First-principles data

crystal & case & theory & remark & intensity-weighted centroid of the harmonic frequencies [cm-1] & anharmonic wavenumber ν̃_anh (Morse approximation) [cm-1] & harmonic vibrational frequency upon H-to-D isotopic substitution [cm-1] \\
\hline
clean (111) surface of rhodium & band of the C-H stretch of CH bonded to two C and Ru (5 modes per cell) at the reacting site after the step RuCp2 → Ru(C5H5)* + C5H5*, 1.0 nm² surface cell & r2SCAN+rVV10 & such values missed their lab check in r2SCAN+rVV10; the product may have lower forms & 3237 & 3111 & 2409 \\